According to r²SCAN, Ag7Se in Fm-3m has a reflectance (450 nm) of 60 %, a reflectance (550 nm) of 71 %, a reflectance (633 nm) of 77 % and a reflectance (650 nm) of 77 %.
At the r²SCAN level, BiGa₄Mg₅ in #123 shows a reflectance (450 nm) of 68 %, a reflectance (550 nm) of 82 %, a reflectance (633 nm) of 93 % and a reflectance (650 nm) of 94 %.